Computed values

transition-state theory on r2SCAN+rVV10 predicts that H2 adsorbed on clean Co(0001) (0.84 nm² supercell, gas pressure 10 Pa) has a log10 of the equilibrium fractional coverage by the intact molecule, ignoring reactions (250 °C) of -6.2.
transition-state theory on rev-vdW-DF2//r2SCAN+rVV10 predicts that tricarbonyl(trimethylenemethane)ruthenium adsorbed on a full inhibitor layer of 3-hexyne (bound by hexyne → C6H9* + ½ H2; 3.3 per nm²), less one molecule per cell, on bare Mo(110) (1.54 nm² cell, gas at 10 Pa) (remark: not checked against measurements; with estimated vibrations) has a log10 of the equilibrium fractional coverage by the intact molecule, ignoring reactions (250 °C) of -1.4.
transition-state theory on optB88-vdW//r2SCAN+rVV10 gives tetrakis(dimethylamido)hafnium adsorbed on a full inhibitor layer of butanoic acid (bound by nPrCOOH → C4H7O* + O* + ½ H2; 4.0 per nm²) on clean W(110) (1.48 nm² supercell, gas pressure 10 Pa) (remark: not checked against measurements; with estimated vibrations) a log10 of the equilibrium fractional coverage by the intact molecule, ignoring reactions (250 °C) of -4.6.
transition-state theory on optB88-vdW//r2SCAN+rVV10 predicts that HfI4 adsorbed on a full inhibitor layer of 3-hexyne (bound by hexyne → C6H9* + ½ H2; 2.7 per nm²) on clean Cu(111) (1.48 nm² supercell, gas pressure 10 Pa) (remark: not checked against measurements; the inhibitors move aside, over an unknown barrier; with estimated vibrations) has a log10 of the equilibrium fractional coverage by the intact molecule, ignoring reactions (250 °C) of -2.4.
transition-state theory on HSE06-D3(BJ)//r2SCAN+rVV10 gives tetrakis(dimethylamido)hafnium adsorbed on a full inhibitor layer of 1,2,4-triazole (bound by triazole + OH* → C2H2N3* + H2O; 3.4 per nm²), less one molecule per cell, on a-SiO$_2$ with a surface OH coverage of 4.1 per nm² (1.45 nm² supercell, gas pressure 10 Pa) (remark: not checked against measurements; one patch of a glass that a learned potential made; the slab has a lower form; with estimated vibrations) a log10 of the equilibrium fractional coverage by the intact molecule, ignoring reactions (250 °C) of -9.1.
transition-state theory on optB88-vdW//r2SCAN+rVV10 predicts that SiH4 adsorbed on Cl-terminated Si(100)-(2×1), one Cl per surface dimer atom (1.18 nm² supercell, gas pressure 10 Pa) (remark: not checked against measurements) has a log10 of the equilibrium fractional coverage by the intact molecule, ignoring reactions (250 °C) of -7.6.
transition-state theory on r2SCAN+rVV10 predicts that tetrakis(dimethylamido)molybdenum adsorbed on bare C54 TiSi$_2$(001) surface (1.57 nm² supercell, gas pressure 10 Pa) (remark: not checked against measurements; the slab has a lower form) has a log10 of the equilibrium fractional coverage by the intact molecule, ignoring reactions (250 °C) of 0.0.
transition-state theory on ωB97M-V//r2SCAN+rVV10 predicts that bis(ethylcyclopentadienyl)ruthenium adsorbed on a full inhibitor layer of aniline (bound by aniline + OH* → C6H6N* + H2O; 4.5 per nm²), less one molecule per cell, on a-Al$_2$O$_3$ with a surface OH coverage of 7.2 per nm² (1.11 nm² supercell, gas pressure 10 Pa) (remark: not checked against measurements; crowded by its periodic images; one patch of a glass that a learned potential made; the slab has a lower form; with estimated vibrations) has a log10 of the equilibrium fractional coverage by the intact molecule, ignoring reactions (250 °C) of -7.1.